AlIn₂As₂Sb (#119), P = 6 GPa by r²SCAN (remark: without LO-TO splitting) -> highest zone-center phonon frequency 361 cm⁻¹